Calculated properties

DD-PBE0 on HSE06 geometries predicts that a Co dopant on a La site in A-lanthanum sesquioxide (charge -1, spin 3/2, about C3v symmetry, nucleus: La with 7 O at 2.33 to 2.81 Å, 3.3 Å from the atom with the most spin, mean of 3 alike) (remark: hardly checked against measurements for such a metal; the isotropic part lacks core polarization) has a ¹³⁹La Fermi contact hyperfine coupling of 0.09 MHz and a b(¹³⁹La) (A∥ = a_iso + 2b) of 0.27 MHz.